According to HSE06 on r2SCAN geometries, an O atom (bonded to 1 In and 2 Zn at 1.86 to 2.00 Å) in amorphous InGaZnO4 with a low mass density of 4.75 g cm⁻³ (non-defective cell, melt-quench realization 1) (remark: such values missed their lab check; a learned potential made the glass) has a C_Q(¹⁷O) of 4.92 MHz.